Q: What does r²SCAN+rVV10 give for NaCl-type lanthanum monotelluride?
A: The width of the hyperbolic energy window is 0.00 eV, the chroma C* is 23, the L* value is 54, the a* is 10, the colour coordinate b* is 21 and the smallest eigenvalue of the plasma frequency tensor is 5.04 eV.

Q: What does r²SCAN+rVV10 give for PtTe6 (R-3)?
A: The width of the hyperbolic energy window is 0.00 eV, the chroma C* is 2, the L* value is 92, the a* is 0.00, the colour coordinate b* is 2 and the smallest eigenvalue of the plasma frequency tensor is 5.59 eV.

Q: What does r2SCAN meta-GGA give for TiVC (titanium vanadium carbide) (I-42d)?
A: The width of the hyperbolic energy window is 0.00 eV, the chroma C* is 3, the L* value is 77, the a* is 0.00, the colour coordinate b* is 3 and the smallest eigenvalue of the plasma frequency tensor is 2.51 eV.

Task: estimate the r²SCAN+rVV10 result for K2HfTe2Cl (P6_3/mmc).
Answer: width of the hyperbolic energy window 0.00 eV, chroma C* 9, L* value 58, a* 0.00, colour coordinate b* 9 and flat-surface absorptance averaged over the solar spectrum 77 %

Q: What does r2SCAN meta-GGA give for Sc17Ti18N36 (scandium titanium nitride) (C2/m)?
A: The width of the hyperbolic energy window is 0.00 eV, the chroma C* is 12, the L* value is 51, the a* is -10, the colour coordinate b* is -5 and the smallest eigenvalue of the plasma frequency tensor is 3.78 eV.

Q: What does r2SCAN meta-GGA give for CaTh3P3 (Pm-3m)?
A: The width of the hyperbolic energy window is 0.00 eV, the chroma C* is 6, the L* value is 66, the a* is -3, the colour coordinate b* is 5 and the smallest eigenvalue of the plasma frequency tensor is 3.57 eV.

Q: What does r²SCAN+rVV10 give for AsTe3 (R-3m)?
A: The width of the hyperbolic energy window is 0.00 eV, the chroma C* is 1, the L* value is 98, the a* is 0.00, the colour coordinate b* is 1 and the smallest eigenvalue of the plasma frequency tensor is 10.36 eV.

Q: What does r2SCAN meta-GGA give for intermetallic Cu3In7 (Im-3m)?
A: The width of the hyperbolic energy window is 0.00 eV, the chroma C* is 1, the L* value is 92, the a* is -1, the colour coordinate b* is -1 and the smallest eigenvalue of the plasma frequency tensor is 5.53 eV.

Q: What does r2SCAN meta-GGA give for CaPd3P (calcium palladium phosphide) (Aea2)?
A: The width of the hyperbolic energy window is 0.00 eV, the chroma C* is 6, the L* value is 74, the a* is 2, the colour coordinate b* is 6 and the smallest eigenvalue of the plasma frequency tensor is 2.57 eV.

Task: estimate the r²SCAN+rVV10 result for intermetallic MgAgAu14 (P4/mmm).
Answer: width of the hyperbolic energy window 0.00 eV, chroma C* 29, L* value 86, a* 13, colour coordinate b* 26 and smallest eigenvalue of the plasma frequency tensor 7.40 eV

Q: What does r²SCAN+rVV10 give for PtTe3 (platinum telluride) (R-3m)?
A: The width of the hyperbolic energy window is 0.00 eV, the chroma C* is 1, the L* value is 91, the a* is -1, the colour coordinate b* is 0.0 and the smallest eigenvalue of the plasma frequency tensor is 7.71 eV.

Q: What does r²SCAN+rVV10 give for ScZrN (scandium zirconium nitride) (P-6m2)?
A: The width of the hyperbolic energy window is 0.00 eV, the chroma C* is 6, the L* value is 77, the a* is -2, the colour coordinate b* is 6 and the smallest eigenvalue of the plasma frequency tensor is 1.36 eV.

Q: What does r2SCAN meta-GGA give for CdI2-type rhodium ditelluride?
A: The width of the hyperbolic energy window is 0.00 eV, the chroma C* is 2, the L* value is 81, the a* is -2, the colour coordinate b* is 0.0 and the smallest eigenvalue of the plasma frequency tensor is 4.58 eV.

Q: What does r2SCAN meta-GGA give for Zr3N2 (Immm)?
A: The width of the hyperbolic energy window is 0.00 eV, the chroma C* is 4, the L* value is 80, the a* is 0.00, the colour coordinate b* is 4 and the smallest eigenvalue of the plasma frequency tensor is 3.39 eV.

Task: estimate the r2SCAN meta-GGA result for Sn2Se3 (tin sesquiselenide) (R-3m).
Answer: width of the hyperbolic energy window 0.00 eV, chroma C* 7, L* value 71, a* -7, colour coordinate b* 1 and smallest eigenvalue of the plasma frequency tensor 3.15 eV

Task: estimate the r2SCAN meta-GGA result for KLa2Mn2O7 (potassium lanthanum manganese oxide) (I4/mmm).
Answer: width of the hyperbolic energy window 0.00 eV, chroma C* 5, L* value 53, a* 1, colour coordinate b* 5 and flat-surface absorptance averaged over the solar spectrum 75 %